When PdCs2Cl2F3 (#123) is calculated with DFT-r2SCAN, the volume is 27.0 Å³ per atom.